First-principles data

ZnMgGeSiO6 (#9) by revTPSS (remark: doubtful) => hole conductivity effective mass (directional harmonic mean) 3.611 m₀
silver aluminum ditelluride (#14) by DFT-r2SCAN => hole conductivity effective mass (directional harmonic mean) 0.769 m₀
WZn2MgN4 (#121) by DFT-r2SCAN (remark: doubtful) => hole conductivity effective mass (directional harmonic mean) 0.880 m₀
SnCaBa2Te4 (#10) by DFT-PBEsol => hole conductivity effective mass (directional harmonic mean) 0.625 m₀
CsK3Li2Sb2 (Pm) by DFT-PBEsol => hole conductivity effective mass (directional harmonic mean) 1.740 m₀, formation energy referenced to the Cmcm phases of K2LiSb and Cs2LiSb 9.643 meV per atom
Sc2O2ClBr (#25) by HSE06+D3 (remark: doubtful) => hole conductivity effective mass (directional harmonic mean) 1.590 m₀
CsClF6 (#148) by DFT-r2SCAN (remark: doubtful) => hole conductivity effective mass (directional harmonic mean) 4.204 m₀
Sn2PtSe6 (P-31m) by rev-vdW-DF2 => hole conductivity effective mass (directional harmonic mean) 0.202 m₀, G_H 18.10 GPa, Young's modulus (Voigt–Reuss–Hill average) 45.71 GPa, elastic stiffness constant C11 111.3 GPa, elastic stiffness constant C12 27.99 GPa, elastic stiffness constant C13 16.96 GPa
GaAgNaBO4 (#82) by DFT-HSE06 (remark: doubtful) => hole conductivity effective mass (directional harmonic mean) 1.629 m₀
Cd6Pb2Se4Te3S (#42) by WC => hole conductivity effective mass (directional harmonic mean) 1.722 m₀
SnGa4Mg2GeN8 (#38) by PBEsol+D3 (remark: doubtful) => hole conductivity effective mass (directional harmonic mean) 1.230 m₀
NaCa3Bi2H (Immm) by DFT (LDA) => hole conductivity effective mass (directional harmonic mean) 0.347 m₀
Sn3Sb6Te11Se (#8) by DFT (LDA) (remark: doubtful: the gap is so narrow that the bands may be inverted) => hole conductivity effective mass (directional harmonic mean) 0.129 m₀
Hf4Se7S (Pm) by r²SCAN+D3(BJ) => hole conductivity effective mass (directional harmonic mean) 0.288 m₀, G_H 20.82 GPa, Young's modulus (Voigt–Reuss–Hill average) 51.95 GPa, formation energy referenced to the R-3m phases of HfS2 and HfSe2 1.439 meV per atom, Voigt-Reuss-Hill Poisson ratio ν_VRH 0.247
Au2Sr4BaO8 (#139) by DFT-r2SCAN => hole conductivity effective mass (directional harmonic mean) 1.532 m₀, formation energy referenced to the I4/mmm phases of Ba5Au2O8 and Sr5Au2O8 -7.266 meV per atom
Ga4SeS3 (C2/m), sheet, 2 layers by r²SCAN+D3(BJ) => hole conductivity effective mass (directional harmonic mean) 4.333 m₀